Computed values

Compound; Symmetry; Case; Theory; Remark; E_form [eV]
Ba2AuP; R-3m; neutral H interstitial, 28-atom cell, from the pure elements; LDA; doubtful: it includes the strain energy of another functional's geometry; -0.49
SrHfP₂; #160; neutral vacancy on the Sr sublattice (V_Sr), relative to the pure elements, supercell of 28 atoms; HSE06; doubtful: it includes the strain energy of another functional's geometry; 3.95
Sr₂Rh₃Pt; #166; neutral Rh antisite on the Pt site (Rh_Pt), relative to the pure elements, supercell of 24 atoms; HSE06; doubtful: it includes the strain energy of another functional's geometry; 1.14
La₂RhNi₈Al; #65; neutral vacancy on the Ni sublattice (V_Ni) (next to 1 Al, 3 La, 7 Ni and 1 Rh), relative to the pure elements, supercell of 36 atoms; PBEsol; -; 1.06
TiTa₄NbC₆; #156; neutral Ta antisite on the Nb site (Ta_Nb), relative to the pure elements, supercell of 48 atoms; r2SCAN; -; -0.15
ordered InAs₀.₄Sb₀.₆; #12; neutral vacancy on the In sublattice (V_In) (site 3 of 3), relative to the pure elements, supercell of 30 atoms; LDA; doubtful: it includes the strain energy of another functional's geometry; 0.83
SbBrCl3; P1; neutral Cl vacancy (site 4 of 6), 30-atom cell, from the pure elements; rMS-RPBEl; doubtful: it includes the strain energy of another functional's geometry; 0.76
MgZn₅SSe₅; #6; neutral Mg antisite on the Zn site (Mg_Zn) (site 4 of 5), relative to the pure elements, supercell of 24 atoms; AM05; doubtful: it includes the strain energy of another functional's geometry; -1.02
YCd₂BiO₆; #146; neutral H at an interstitial site (Hᵢ), relative to the pure elements, supercell of 30 atoms; r2SCAN; -; -0.24
TiNbW₂N₄; #38; neutral native N interstitial (Nᵢ), relative to the pure elements, supercell of 24 atoms; r2SCAN; -; 4.09
InAl₃P₂As₂; #156; neutral P antisite on the Al site (P_Al) (next to 4 P), relative to the pure elements, supercell of 32 atoms; LDA; doubtful: it includes the strain energy of another functional's geometry; 2.62
ordered CdSe₀.₈₇₅Te₀.₁₂₅; #6; neutral Te antisite on the Se site (Te_Se) (site 2 of 5), relative to the pure elements, supercell of 32 atoms; r2SCAN; -; 0.45